DFT results

According to TASK on r2SCAN+rVV10 geometries, 2H-WSe2 (P63/mmc) with P on 6.25% of the Se sites (2.0×10²¹ cm⁻³) (bulk layered crystal, periodic array of neutral dopants, at the undoped r2SCAN+rVV10 lattice, no spin-orbit coupling) (remark: not checked against measurements) has a shift on doping of the lowest level into which the valence band edge splits of -0.623 eV, a spectral weight of the lowest level into which the valence band edge splits of 22 %, a shift on doping of the second-lowest level into which the valence band edge splits of 0.382 eV and a spectral weight of the second-lowest level into which the valence band edge splits of 76 %. According to r2SCAN ΔSCF on r2SCAN+rVV10 geometries, an F atom (bonded to 3 Ru of the surface) of reacted NF3 (split into FN (on Ru) and 2 × F (on Ru)) on 0.25 ML O(hcp)/Ru(0001)-(2×2) (θ = 0.99 nm⁻²) (remark: not checked against measurements; other products may be lower) has a core-level F 1s binding-energy shift (relative to F bonded to N in gaseous NF3, after adding the adsorbate-free surface's work function) of -6.59 eV, an initial-state part of the F 1s shift (relative to F bonded to N in gaseous NF3, after adding the adsorbate-free surface's work function) of -2.26 eV and a final-state (screening) part of the F 1s shift (relative to F bonded to N in gaseous NF3, after adding the adsorbate-free surface's work function) of -4.33 eV. At the transition-state theory on rev-vdW-DF2//r2SCAN+rVV10 level, the reaction O-[C5H13O2Si]* + Hf(MeCp)2Me(OMe) → O-Hf(MeCp)2(OMe)* + [C5H13O2Si]Me* (Hf(MeCp)2Me(OMe) = methoxo(methyl)bis(methylcyclopentadienyl)hafnium) at a full inhibitor layer of trimethoxy(propyl)silane (bound by Si(nPr)(OMe)3 + H* → SiC5H13O2* + CH4O; 2.5 per nm²), less one molecule per cell, on non-crystalline HfO₂ with 6.7 surface OH groups per square nanometer (in-plane cell area 1.19 nm², pressure of the gas 10 Pa) (remark: not checked against measurements; a spectator ligand has slipped on or left its metal; an unconfirmed saddle; one patch of a glass that a learned potential made; with estimated vibrations) shows a log10 of the rate constant of the reaction from the adsorbed state in s⁻¹ (250 °C) of -10.6. At the DFT-LDA level, HfO₂ in the tetragonal P42/nmc structure with Y replacing 6.25% of the cations, charge-balanced by vacancies on 1.56% of the O sites (lattice-matched to the polar phase's (001) plane under 0% biaxial strain, own minimum-energy orientation, cation disorder from a single Hf₃₀Y₂O₆₃ SQS) (remark: not checked against measurements; the tetragonal cell is distorted, and is tetragonal only on average) shows a shortest edge of the pseudocubic cell of 4.993 Å, a middle edge of the pseudocubic cell of 5.032 Å and a longest edge of the pseudocubic cell of 5.194 Å. According to transition-state theory on rev-vdW-DF2//r2SCAN+rVV10 (no better than guessing on published processes), the initial uptake of tricarbonyl(trimethylenemethane)ruthenium after the inhibitor bis(dimethylamino)dimethylsilane (100 Pa; a full layer wherever it stays) on clean Ru(0001) slab relative to AlN(0001) with NH₃ on one quarter of the topmost Al atoms and NH₂ on all the others (at 10 Pa precursor) (remark: this method missed its lab check on sticking probabilities; first steps on ideal surfaces, not a film's selectivity; this approach missed its lab check on selectivity; uptake on AlN may be too low; uptake on Ru(0001) may be too high) has a log10 of the uptake rate on Ru(0001) over that on AlN (150 °C) of 7.7, a log10 of the uptake rate on Ru(0001) over that on AlN (250 °C) of 6.0 and a log10 of the uptake rate on Ru(0001) over that on AlN (350 °C) of 4.8. At the r2SCAN+rVV10 level, orthorhombic Pca2_1 HfO₂:Y (6.25% of cation sites) with compensating vacancies on 1.56% and additional uncompensated vacancies on 1.56% of the O sites (unstressed, one Hf₃₀Y₂O₆₂ SQS, +P to −P along the lowest unconstrained path located, 32 f.u. switched) (remark: not checked against measurements; a path that begins at a vacancy wasn't tried) shows a switching barrier of 49.8 meV per formula unit. At the r2SCAN+rVV10 level, the etch step (*O)(*Si)(*SiH)SiH + F2(g) → (*O)(*SiH)SiHF + *SiF (F2 breaking the Si-Si back bond; O inserted in one of its back bonds) on H-terminated Si(100)-(2×1) (one H per dimer atom) (supercell cross-section 1.18 nm²) shows a length of the new Si-F bond in the product (shorter of two) of 1.60 Å and a length of the new Si-F bond in the product (longer of two) of 1.62 Å. At the r2SCAN+rVV10//rev-vdW-DF2 level, SiI₂OH(ads) on Si-terminated WSi₂(112), tetragonal phase (remark: the same calculation in rev-vdW-DF2 missed its lab check; some starts fell apart, so it may be short-lived) shows a formation energy (against H2O(g), SiH4(g), HI(g) and H2(g)) of -3.90 eV. According to r2SCAN meta-GGA, a near-interfacial In DB backed by one O and two P in the HfO₂/InP(001) heterostructure (In-terminated substrate) (0.9 Å into the InP from interface 2, the lower cation-terminated (001) face of InP against HfO2, total charge +1, reaction: In-H + H in a bond of the channel → bare In + H2) (remark: one path at one site in one model; the bonds that change differ from those named; the reactants have a lower arrangement; the products have a lower arrangement; not checked against measurements) has a reaction energy (final less initial state) of -0.79 eV. According to HSE06 on r2SCAN+rVV10 geometries, rock-salt MgO with 5 Be for Mg in 16 formula units (one quasi-random cell, stress-free) (remark: not checked against measurements) has an energy relative to 0.687 rock-salt MgO + 0.313 wurtzite BeO of 325.1 meV per formula unit. At the a collision-limit estimate on r2SCAN-D4//PBE0-D3(BJ) with Lindemann falloff level, the gas-phase reaction SiH2I2 → SiH2I + I (remark: not checked against measurements) shows a log10 of an upper bound on the rate constant in s⁻¹ (300 °C, in 100 Pa of N2) of -11.9. According to transition-state theory on ωB97M-V//r2SCAN+rVV10, the reaction [C2H3O2]* + MoO2Cl2 → Cl* + [C2H3O2]MoO2Cl at a full inhibitor layer of acetic acid (bound by AcOH + OH* → C2H3O2* + H2O; 3.4 per nm²) on amorphous WO₃ surface bearing 4.1 OH groups per square nanometer, a model of the native oxide on W metal (in-plane cell area 1.46 nm², pressure of the gas 10 Pa) (remark: not checked against measurements; one patch of a glass that a learned potential made; with estimated vibrations) has a log10 of the rate constant of the reaction from the adsorbed state in s⁻¹ (400 °C) of -1.4. At the r2SCAN meta-GGA level, near-interface Hf_Ga in an a-HfO₂/a-InGa₃Zn₂O₈ stack (a-InGa₃Zn₂O₈ side of interface 1, d = 2.8 Å) (remark: one site in one model; shallow levels aren't counted; includes a wider rearrangement of the stack) shows a stable charge across the gap of amorphous InGa3Zn2O8 of 1 e. According to r2SCAN+rVV10, HfCp2Me2 adsorbed on β-Si3N4(0001) with 6.0 F and 6.0 NH per nm² (intact molecule, surface coverage 0.67 nm^-2) (remark: at best metastable, as a reacted form is lower in r2SCAN+rVV10) has a net Bader charge on the adsorbate of 0.04 e and a vacuum level shift on adsorption of -0.09 eV. At the PBEsol on rescaled r2SCAN geometries (VASP) level, substitutional Sc on the Al site at the (111) intrinsic stacking fault in AlSb (F4̄3m, cubic) (defect charge of 0) (remark: not checked against measurements) shows a segregation energy (on the site nearest the fault plane, negative if bound) of -0.070 eV. According to detailed balance with unit sticking on optB88-vdW//rev-vdW-DF2, CH3 adsorbed on N-terminated ε-TaN(10-11) (remark: the same calculation in rev-vdW-DF2 missed its lab check on binding energies) has a log10 of the desorption rate constant in s⁻¹ (200 °C) of -12.6, a log10 of the desorption rate constant in s⁻¹ (300 °C) of -7.7 and a log10 of the desorption rate constant in s⁻¹ (400 °C) of -4.2. At the one-shot HSE06 on r2SCAN+rVV10 orbitals and geometries level, a freestanding (111)-oriented Hf₀.₅Zr₀.₅O₂ thin film 4 cation layers thick, cut from the ferroelectric orthorhombic Pca2_1 phase (polar axis along c, alternating Hf and Zr planes, 1 OH⁻ adsorbed on the positive surface and 1 H⁺ on the negative surface per 45 Å² cell) (remark: not checked against measurements; sensitive to the arrangement of H; the k-mesh can miss a band edge) shows an electron affinity (from the bulk band edge, polarization's positive face) of 1.94 eV and an electron affinity (from the bulk band edge, polarization's negative face) of 1.47 eV. At the r2SCAN-D4//PBE0-D3(BJ) level, the gas-phase reaction AsCl3 + HF → AsFCl2 + HCl (remark: not checked against measurements; the barrier from the reactants' complex may be much higher) shows an activation enthalpy at 298 K (one step, from separated reactants) of 84.5 kJ/mol. At the scalar-relativistic PBE0 level, a homonuclear pair of neutral manganese atoms in isolation (lowest electronic state found, relative to the separated-atom limit) (remark: not checked against measurements) shows an interaction energy (1.1 Å apart) of 30.67 eV, an interaction energy (1.2 Å apart) of 17.31 eV, an interaction energy (1.3 Å apart) of 10.25 eV, an interaction energy (1.4 Å apart) of 6.857 eV, an interaction energy (1.5 Å apart) of 5.502 eV and an interaction energy (1.6 Å apart) of 4.600 eV. According to HSE06 ΔSCF on r2SCAN+rVV10 geometries, a C atom (in C4H10Ga; bonded to 3 H and C; C-C 1.53 Å) of reacted GaEt3 (split into C4H10Ga (on Al and O) and C2H5 (on Al)) on clean α-Al₂O₃(0001) surface (θ = 0.73 nm⁻²) (remark: not checked against measurements; other products may be lower) has a core-level C 1s binding-energy shift (relative to C bonded to 3 H and C in gaseous GaEt3) of 0.65 eV. At the transition-state theory on ωB97M-V//PBE0-D3(BJ) level, the gas-phase reaction GaMe2(NMe2) → GaHMe2 + MeN=CH2 (remark: not checked against measurements) shows a log10 of the high-pressure rate constant in s⁻¹ (200 °C) of -5.3, a log10 of the high-pressure rate constant in s⁻¹ (300 °C) of -2.0 and a log10 of the high-pressure rate constant in s⁻¹ (400 °C) of 0.3. At the r2SCAN meta-GGA level, copper interstitial in amorphous Ta₄N (largest-void insertion with ionic relaxation, mean of the per-site values) (remark: this method missed its lab check; a learned potential made the glass; single hops understate the barrier to diffusion) shows a barrier of the easiest single hop of 2.12 eV and a solution energy at the easiest hop's saddle (against bulk Cu) of 1.87 eV. At the ωB97M-V//ωB97X-D3(BJ) level, dissociative electron ionisation of an isolated RuH(CO)₂ molecule giving neutral Ru(CO)₂, H⁺ and 2 outgoing electrons (remark: not checked against measurements) shows a thermochemical threshold energy at 0 K of 16.26 eV. According to rev-vdW-DF2, W₃O₈ (Pbam, orthorhombic) has a highest phonon frequency, without LO-TO splitting of 936 cm-1, a zero-point energy of 0.072 eV/atom and a vibrational entropy at 298 K per mole of formula units of 200.4 J/(mol K). According to r2SCAN+rVV10, wurtzite-structure AlN containing 8.33 at.% calcium and 8.33 at.% silicon relative to total cations ((0001) layer biaxially strained by +3%, one Al₄₀Ca₄Si₄N₄₈ quasirandom cell, no configurational averaging) has a mean Born effective charge of N (perpendicular to c) of -2.58 e and a mean Born effective charge of N (along c) of -2.74 e. At the r2SCAN meta-GGA level, vacancy-mediated migration of Mo in TiB₂ (P6/mmm, hexagonal) (substitutional on the Ti site, paired with V_Ti) shows a Bader charge of Mo (at the transition state) of 0.88 e, a magnetic moment of Mo (at the transition state) of 0.0 μB, a relaxation volume (at the transition state) of 5.6 Å³, a shortest Mo-B distance (at the transition state) of 2.05 Å and a shortest Mo-Ti distance (at the transition state) of 2.42 Å. According to r2SCAN+rVV10, the Pd(001)/P4mm-KNbO₃(001)/Pd(001) junction in short circuit (17 cation planes thick, ending in NbO2, fcc Pd strained to fit the film, abrupt single-domain model, at the interface that the polarization points toward) (remark: not checked against measurements) has a distance from the film's outermost cations to the electrode's first plane of 2.07 Å, a buckling of the electrode's first plane of 0.00 Å, a Bader charge of the nearer half of the electrode of -0.70 e/nm², a mean Bader charge of the film's outermost O of -1.16 e and a greatest height of the film's O beyond its outermost cations of -0.12 Å. At the DFT (PBEsol) level, S at the coincidence interface of Ru(0001) with Ti-terminated TiN(111) (one solute atom per 1.01 nm², matched at 16:13 surface cells, rotated by 13.9°, TiN strained by 0.3% and 0.3%) (remark: not checked against measurements; an idealized interface, with no sites tried inside the TiN) shows a segregation energy from a substitutional site in bulk Ru (negative if bound) (most stable site) of -1.88 eV. According to HSE06 hybrid DFT, an O vacancy near the o-Hf₀.₅Zr₀.₅O₂(100)/a-SiO₂ interface (0.3 Å into the orthorhombic Hf0.5Zr0.5O2 from interface 2, at a site bonded to 1 Hf + 1 Si + 1 Zr) (remark: one site in one model; a metastable level; the defect moves or rebonds away from this site; this method missed its lab check; includes rebonding) has a vertical level above valence band of orthorhombic Hf0.5Zr0.5O2 (charge +1 to 0) of 5.27 eV, a vertical level above valence band of orthorhombic Hf0.5Zr0.5O2 (charge 0 to +1) of 0.76 eV and a mass-weighted displacement ΔQ between the charge states (+1/0) of 12.4 amu^½ Å. At the PBEsol on rescaled r2SCAN geometries level, an added hydrogen atom in amorphous Ni₅₀Zr₅₀ (without zero-point correction, top of the lowest-barrier long-range migration path in one cell, zirconium neighbors at 1.93, 1.96 and 1.97 Å) (remark: the same calculation in r2SCAN missed its lab check on diffusion barriers; for H in metallic glasses such barriers are mostly above the measured ones; a learned potential made the glass) shows an activation energy of permeation (per atom, from H2 gas) of -0.23 eV and an activation energy of diffusion of 0.74 eV. According to rev-vdW-DF2//r2SCAN+rVV10, the reaction SiCl4 → SiCl3* + Cl* (dissociative adsorption) on clean (110) surface of Mo (periodic surface cell, 1.12 nm²) (remark: not checked against measurements) has an adsorption energy before reaction (negative if bound) of -0.65 eV and a reaction energy (from the separated reactants to the product, at the best site found) of -3.54 eV. According to CCSD(T)//ωB97X-D3(BJ), the gas-phase dissociative electron attachment e⁻ + CrO2Me2 → CrO2Me⁻ + CH3 (remark: not checked against measurements; some of this molecule's thresholds have a large triples correction) has a thermochemical threshold energy at 0 K of -0.05 eV.